Q: What does phonons at Γ and the response to a field (r²SCAN+rVV10) give for orthorhombic Ge2SSe in No. 26 (temperature: 900, bands: hse06, carriers: electrons, doping: 19)?
A: The total (electronic + ionic) dielectric constant passed to AMSET is 19.4 and the effective energy of the polar optical phonons is 28 meV.

Q: What does r2SCAN give for alpha-aluminium orthophosphate?
A: The crystal density is 2.61 g/cm3 and the formation energy with respect to competing phases is -81 meV atom⁻¹.
Experimentally, AlPO4 (P3121) has a density of 2.64 g/cm³ (berlinite).

Q: What does r2SCAN give for monoclinic C3N4Ti8 in No. 12?
A: The G is 182 GPa and the modulus of elasticity is 441 GPa.

Task: estimate the r²SCAN with the coupling to phonons result for Zr8Tc in R-3 (spin-orbit: if heavy).
Answer: γ (r2SCAN, with SOC correction if any) 67.90 mJ/(mol K²)

Task: estimate the r2SCAN result for rhombohedral GaO6Rh2Sc in No. 146.
Answer: bulk modulus B0 216 GPa

Task: estimate the HSE06 result for beta-oxovanadium(V) phosphate in No. 62.
Answer: net spin moment 0.00 μB per atom

Task: estimate the r2SCAN result for orthorhombic AuInTe4Zn2 in No. 31.
Answer: lattice thermal conductivity along the most conductive direction at 300 K (BTE, r2SCAN) 1.01 W/m·K

Task: estimate the r2SCAN result for the (110) surface of A15 Mo3Ge in Pm-3n.
Answer: E_vac − EF 4.56 eV

Q: What does r2SCAN give for monoclinic BaKNbO6Ti in No. 6?
A: The ε(0) is 56.7.

Task: estimate the HSE06 result for WRe2Si in Fm-3m.
Answer: V/N 14.2 Å³ per atom

Q: What does r²SCAN+rVV10 give for cubic Al3As4In in No. 215?
A: The crystal density is 4.30 g/cm3, the formation energy with respect to competing phases is 10 meV atom⁻¹ and the atomization energy per atom is 3.80 eV per atom.

Task: estimate the HSE06 result for Cu3VO4 in Pmn21.
Answer: frequency of the highest optical mode at Γ calculated with the HSE06 hybrid functional, neglecting LO–TO splitting 825 cm-1, HSE06 IIR of the most intense line 1364 km/mol per formula unit, HSE06 total integrated infrared absorption intensity per unit volume 54.02 km/mol per Å³, relative contribution of the most intense peak to the total infrared intensity at the HSE06 level 27 % and wavenumber of the most intense infrared band calculated with HSE06 712 cm-1

Q: What does r2SCAN give for rhombohedral FMgO2Y in No. 160?
A: The calculated band gap is 4.48 eV.

Task: estimate the phonons alone in PBEsol, at 300 K result for Mg2HfB6 in P6/mmm.
Answer: electron MFP at 300 K 15.2 nm

Task: estimate the r2SCAN result for cubic LiNO3Y3 in No. 221.
Answer: net spin moment 0.00 μB per atom

Task: estimate the r2SCAN result for orthorhombic AlGaO3 in No. 62.
Answer: formation energy per atom -2.69 eV per atom

Q: What does r2SCAN give for orthorhombic B6IrOs2 in No. 63?
A: The formation energy per atom is -0.14 eV per atom.

Q: What does r2SCAN give for rhombohedral Co3MnY2 in No. 166?
A: The largest local moment is 3.35 μB, the saturation magnetisation μ_0M_s is 0.76 T, the spin polarization ratio at the Fermi energy (absolute value) is 51 % and the energy by which FM order is favored over the best competing order is 74 meV per magnetic atom.

Task: estimate the r²SCAN+rVV10 result for monoclinic BaCl6Cs2Pb in No. 14.
Answer: formation energy with respect to competing phases 46 meV atom⁻¹

Task: estimate the r2SCAN result for monoclinic BaMo2Na2O8 in No. 15.
Answer: V/N 19.1 Å³ per atom

Task: estimate the anisotropic Eliashberg theory in r²SCAN result for rhombohedral As3Y4 in No. 166.
Answer: superconducting transition temperature from anisotropic Eliashberg theory with the r2SCAN functional 0.0 K

Q: What does r²SCAN+U give for monoclinic Cu2O3Pd in No. 15?
A: The formation energy per atom is -0.78 eV per atom.

Task: estimate the r2SCAN result for rhombohedral CuGdMnNi3 in No. 160.
Answer: crystal density 8.94 g/cm3, formation energy with respect to competing phases 39 meV atom⁻¹, atomization energy per atom 4.44 eV per atom and N(EF) 0.44 per eV per atom

Q: What does r2SCAN give for cubic Ir2Si in No. 225?
A: The formation energy per atom is -0.54 eV per atom.